Computed values

r2SCAN+rVV10 predicts that tetragonal Ag2MgSiTe4(121) surface [I-4] (remark: may be polar) has a γ$_{surf}$ of 0.47 J m-2.